Calculated properties

Crystal  Space group  Theory  Imaginary dielectric function ε_2 (interband only) at 0.5 eV  Imaginary dielectric function ε_2 (interband only) at 0.75 eV  Imaginary dielectric function ε_2 (interband only) at 1 eV  Imaginary dielectric function ε_2 (interband only) at 1.25 eV  Imaginary dielectric function ε_2 (interband only) at 1.5 eV  Imaginary dielectric function ε_2 (interband only) at 2 eV
BaRhCuSb2  P4/nmm  r2SCAN  62  33  24  18  15  10